{"formula": "trigonal PdHfTe2", "sg": "P3m1", "xc": "HSE06", "theoretical E_gap [eV]": 0.70}
{"formula": "orthorhombic RbHClF", "sg": "Ima2", "xc": "r2SCAN", "magnetic moment [μB/atom]": 0.00}